WHfCSi in R3m by PET-OMAD-S (machine-learned potential) (remark: doubtful: it relaxed to a cell whose proportions differ from the given one's by over 8%; without LO-TO splitting) → highest-frequency Γ mode without LO–TO splitting 655 cm-1
InGa2AlO6 in R3 by MACE-MPA-0 (machine-learned potential) (remark: without LO-TO splitting) → highest-frequency Γ mode without LO–TO splitting 644 cm-1
ordered PdGe0.5Si0.5 in Pmm2 by PET-OMat-S (machine-learned potential) (remark: without LO-TO splitting) → highest-frequency Γ mode without LO–TO splitting 306 cm-1
ordered Sc0.5In0.5N in P4/mmm, [110] axis strained uniaxially by +1% by DFT (r2SCAN) (remark: without LO-TO splitting) → highest-frequency Γ mode without LO–TO splitting 530 cm-1
α-CsPbI3, pressure: 4 GPa by PET-OMAD-S+D3(BJ) (machine-learned potential) (remark: without LO-TO splitting) → highest-frequency Γ mode without LO–TO splitting 160 cm-1
CrTaNbC3 in I4mm by SevenNet-l3i5 (machine-learned potential) (remark: without LO-TO splitting) → highest-frequency Γ mode without LO–TO splitting 765 cm-1
NaCl-type ScS by DFT (PBEsol) (remark: without LO-TO splitting) → highest-frequency Γ mode without LO–TO splitting 325 cm-1
AuCu3-type YSn3 in Pm-3m, in the unit cell of YPb3 by DFT (LDA) (remark: without LO-TO splitting) → highest-frequency Γ mode without LO–TO splitting 123 cm-1
ordered Zn0.75Cd0.25F2 in Pm-3m by DFT (PBE) (remark: without LO-TO splitting) → highest-frequency Γ mode without LO–TO splitting 447 cm-1
Na3ScAs2 in Cmmm by PET-MAD-S 1.6 (machine-learned potential) (remark: doubtful: it relaxed to a cell whose proportions differ from the given one's by over 8%; without LO-TO splitting) → highest-frequency Γ mode without LO–TO splitting 249 cm-1
ordered CuI0.25Cl0.75 in P-43m, under biaxial strain of -3% in the (111) plane by DFT (LDA) (remark: without LO-TO splitting) → highest-frequency Γ mode without LO–TO splitting 291 cm-1
Al3Sn in C2/m by PET-OMAD-S (machine-learned potential) (remark: without LO-TO splitting) → highest-frequency Γ mode without LO–TO splitting 302 cm-1